Calculated properties

CdZnTe$_{2}$ (space group No. 156)
functional: DFT-PBE
lowest optical-branch frequency at the BZ center (negative for an imaginary mode): 31.54 1/cm

Li2Au3F6 (space group C2/m)
functional: SevenNet-0 (machine-learned potential)
lowest optical-branch frequency at the BZ center (negative for an imaginary mode): -191.7 1/cm

BiCrO3 (space group R32), -1% uniaxial strain along [0001]
functional: DFT-PBEsol
lowest optical-branch frequency at the BZ center (negative for an imaginary mode): 80.64 1/cm

TaW (space group No. 65), -3.6% isotropic strain within the (100) plane
functional: DFT-PBE
lowest optical-branch frequency at the BZ center (negative for an imaginary mode): 148.3 1/cm

1T-HfSe2 (space group P-3m1), -1.5% uniaxial strain along [11-20]
functional: DFT (LDA)
lowest optical-branch frequency at the BZ center (negative for an imaginary mode): 98.17 1/cm

SrCaPb$_{2}$O$_{6}$ (space group No. 123)
functional: SevenNet-0 (machine-learned potential)
lowest optical-branch frequency at the BZ center (negative for an imaginary mode): -175.4 1/cm

cubic perovskite CsCdF3 (space group Pm-3m), +2% biaxial strain in the (001) plane, other dimensions held
functional: DFT-r2SCAN
lowest optical-branch frequency at the BZ center (negative for an imaginary mode): 75.54 1/cm

CaZn$_{3}$O$_{4}$ (space group No. 156)
functional: SevenNet-l3i5 (machine-learned potential)
lowest optical-branch frequency at the BZ center (negative for an imaginary mode): 28.81 1/cm

SiO$_{2}$ (space group No. 182)
functional: DFT-PBE
remark: doubtful
lowest optical-branch frequency at the BZ center (negative for an imaginary mode): -43.24 1/cm

Ag (space group No. 191)
functional: CHGNet 0.3.0 (machine-learned potential)
lowest optical-branch frequency at the BZ center (negative for an imaginary mode): -32.38 1/cm

tetragonal HfNbO4 (hafnium niobium oxide) (space group P-4m2, #115)
functional: DFT-PBEsol
lowest optical-branch frequency at the BZ center (negative for an imaginary mode): 60.23 1/cm

PbAs$_{2}$S$_{2}$Te$_{2}$ (space group No. 166)
functional: DFT (LDA)
lowest optical-branch frequency at the BZ center (negative for an imaginary mode): 41.84 1/cm

Ta3VSe16I2 (space group F222)
functional: PET-OMat-S (machine-learned potential)
lowest optical-branch frequency at the BZ center (negative for an imaginary mode): 33.11 1/cm

Na$_{6}$NBi (space group No. 187)
functional: PET-MAD-S 1.6 (machine-learned potential)
lowest optical-branch frequency at the BZ center (negative for an imaginary mode): -139.4 1/cm

AgInAsCl (space group No. 156)
functional: PET-MAD-S 1.6 (machine-learned potential)
lowest optical-branch frequency at the BZ center (negative for an imaginary mode): 24.32 1/cm

Cu$_{2}$OS (space group No. 166)
functional: PET-OMat-S (machine-learned potential)
lowest optical-branch frequency at the BZ center (negative for an imaginary mode): -155.8 1/cm

willemite-II Si3N4 (space group I-43d), at 8 GPa
functional: SevenNet-0 (machine-learned potential)
lowest optical-branch frequency at the BZ center (negative for an imaginary mode): 253.9 1/cm

α-rhombohedral B, +1.5% [1-100] uniaxial strain, lateral dimensions fixed
functional: CHGNet 0.3.0 (machine-learned potential)
lowest optical-branch frequency at the BZ center (negative for an imaginary mode): 231.4 1/cm

ZrGa$_{3}$ (space group No. 139)
functional: DFT-PBE
remark: doubtful
lowest optical-branch frequency at the BZ center (negative for an imaginary mode): 54.80 1/cm

tausonite (SrTiO$_{3}$)
functional: DFT-PBE
lowest optical-branch frequency at the BZ center (negative for an imaginary mode): -119.4 1/cm

Pb$_{2}$SSe (space group No. 166), pressure: 0.5 GPa
functional: PET-OMat-S (machine-learned potential)
lowest optical-branch frequency at the BZ center (negative for an imaginary mode): 39.93 1/cm

Ti$_{2}$WPdSi$_{4}$ (space group No. 6)
functional: MACE-MPA-0 (machine-learned potential)
remark: doubtful: it relaxed to a cell whose proportions differ from the given one's by over 8%
lowest optical-branch frequency at the BZ center (negative for an imaginary mode): 64.56 1/cm

RuB2 (space group Pmmn)
functional: DFT-PBE
lowest optical-branch frequency at the BZ center (negative for an imaginary mode): 132.1 1/cm

cubic perovskite PbMoO$_{3}$ (space group No. 221), pressure: 6 GPa
functional: DFT-PBEsol
lowest optical-branch frequency at the BZ center (negative for an imaginary mode): 62.58 1/cm

Al$_{3}$As$_{2}$Sb (space group No. 44), uniaxial strain ε = -1% along [010]
functional: DFT-PBEsol
lowest optical-branch frequency at the BZ center (negative for an imaginary mode): 70.02 1/cm

NbSn$_{2}$S$_{6}$ (space group No. 164)
functional: DFT (LDA)
lowest optical-branch frequency at the BZ center (negative for an imaginary mode): 31.78 1/cm

CdSrNF (space group No. 160)
functional: SevenNet-0 (machine-learned potential)
remark: doubtful: it relaxed to a cell whose proportions differ from the given one's by over 8%
lowest optical-branch frequency at the BZ center (negative for an imaginary mode): 81.06 1/cm

SrBaRu$_{2}$O$_{6}$ (space group No. 123)
functional: MACE-MPA-0 (machine-learned potential)
lowest optical-branch frequency at the BZ center (negative for an imaginary mode): 71.68 1/cm

AlNbC2 (space group P63mc), on the lattice of GaNbC2
functional: DFT-PBEsol
lowest optical-branch frequency at the BZ center (negative for an imaginary mode): 99.75 1/cm

PbSiGe2 (space group Pmm2)
functional: MACE-MPA-0 (machine-learned potential)
lowest optical-branch frequency at the BZ center (negative for an imaginary mode): 56.43 1/cm

TaV$_{5}$C$_{4}$Si$_{2}$ (space group No. 164)
functional: PET-OMat-S (machine-learned potential)
lowest optical-branch frequency at the BZ center (negative for an imaginary mode): 76.32 1/cm

MgAuF$_{3}$ (space group No. 221)
functional: PET-MAD-S 1.6 (machine-learned potential)
lowest optical-branch frequency at the BZ center (negative for an imaginary mode): 91.06 1/cm